Calculated properties

formula  space group  case  method  mean distance to the nearest neighbour [Å]  mean distance from the Nb site to its 8 nearest neighbours [Å]
Nb3 W1  Pmma  fixed WMo3 cell  DFT-PBEsol  2.700  2.722